Li₃PaPu₂Te₆ (space group No. 12) was studied in r2SCAN+rVV10, where its nearest neighbours (Li–Te) equals 3.03 Å, its nearest neighbours (Pa–Te) equals 3.09 Å and its nearest neighbours (Pu–Te) equals 3.15 Å. Ca2NdBiO6 (space group R3) was studied in r²SCAN, where its nearest neighbours (Bi–O) equals 2.11 Å, its nearest neighbours (Nd–O) equals 2.29 Å and its nearest neighbours (Ca–O) equals 2.30 Å. Within r²SCAN, BaCaAu₄In₂ (space group No. 166) is found to have a nearest neighbours (Au–In) of 2.83 Å, a nearest neighbours (Ca–Au) of 3.00 Å and a nearest neighbours (Ba–Au) of 3.44 Å. Within r2SCAN+U, Ba₂Cu₃AmO₆ (space group No. 123) is found to have a nearest neighbours (Cu–O) of 1.81 Å, a nearest neighbours (Am–O) of 2.45 Å and a nearest neighbours (Ba–O) of 2.79 Å.